Formula & Case & Theory & Remark & Insertion energy (from the gas phase, negative when bound) [eV] & ZPE correction to the solution energy [eV] \\
\hline
amorphous MgAl2O4 & one Ar atom, at one cell's lowest site, centred 2.15 Å from the nearest atom of the undisturbed glass, closest contact Ar to O 2.59 Å & r2SCAN+rVV10 & not checked against measurements; a learned potential made the glass; bonds of the glass change & 1.97 & 0.04 \\